Computed values

compound & system & functional & remark & O 1s BE (vs. E$_{vac}$ of the adsorbate-free surface, one-point calibration to experiment) [eV] & O 1s binding energy shift relative to the substrate peak [eV] \\
\hline
amorphous HfO2 with 6.7 OH per nm² & O atom (bonded to C and Si; O-C 1.41 Å, O-Si 1.68 Å) of intact adsorbed Si(OEt)4, coverage 0.84 per nm² & HSE06 ΔSCF on r2SCAN+rVV10 geometries & its lab check passed, but had no case like this; one small patch, and a learned potential made the glass; a bond of the surface opens & 536.45 & 2.10 \\